First-principles data

isolated slab with 6 metal-atom layers built from bulk ferroelectric Pca21 Hf0.5Zr0.5O2 in the (001) orientation, polar axis c, Hf and Zr in alternate planes, with 2 × (O replaced by NH) on each face per 26 Å² cell, faces named by its polarization as cut
functional: r²SCAN on r²SCAN+rVV10 geometries
remark: not checked against measurements; the film left that phase as it relaxed, and what it became depends on the search; rough, as the bare film leaves this phase
substitution energy relative to the clean slab, per O replaced by NH, with NH3 as reactant and H2O as by-product (negative if exothermic): 0.994 eV

cubic ZrO2 (111) slab model (space group P-43m, 5 cation layers, no substrate), 2 × (O → 2 F) per face per cell, cell area 45 Å²
functional: r²SCAN on r²SCAN+rVV10 geometries
remark: not checked against measurements; the film left that phase as it relaxed, and what it became depends on the search; the bare film was held to its symmetry
oxygen-to-fluorine substitution energy of the bare film per O replaced by 2 F (reactant HF, byproduct H2O, negative if favorable): -2.314 eV